DFT results

- platinum silicide in Pm-3m, under 1.5 GPa pressure: r2SCAN electronic density of states near the Fermi level (within about 0.2 eV) 0.289 states/eV per atom, mean Fermi speed 10.79 10⁵ m/s
- Ga2O2Se in I4/mmm: LDA electronic density of states near the Fermi level (within about 0.2 eV) 0.182 states/eV per atom
- BiSi3 in Im-3m, ε_biax = +1% in the (001) plane: LDA (VWN) electronic density of states near the Fermi level (within about 0.2 eV) 0.561 states/eV per atom
- Si3Ge2Sn in P3m1, [1-100] axis strained uniaxially by -2%: PBE electronic density of states near the Fermi level (within about 0.2 eV) 0.089 states/eV per atom, elastic strain energy 3.119 meV per atom, axial stress under uniaxial loading (tensile positive) -1.907 GPa
- MoRu2Ir2Al4 in P3m1, [0001] axis strained uniaxially by +1.5%: r2SCAN electronic density of states near the Fermi level (within about 0.2 eV) 0.661 states/eV per atom
- TaNbC2 in P-6m2: vdW-DF-cx electronic density of states near the Fermi level (within about 0.2 eV) 0.448 states/eV per atom
- FeCo2Ni4Au in Pmm2, +2% biaxial strain in the (100) plane: WC electronic density of states near the Fermi level (within about 0.2 eV) 1.018 states/eV per atom, spin polarization near E_F -67.42 %, maximum atom-resolved spin moment 2.714 Bohr magnetons
- MnPtPdNi5 in Pmmm: r2SCAN electronic density of states near the Fermi level (within about 0.2 eV) 0.885 states/eV per atom, spin polarization near E_F -63.35 %, maximum atom-resolved spin moment 3.757 Bohr magnetons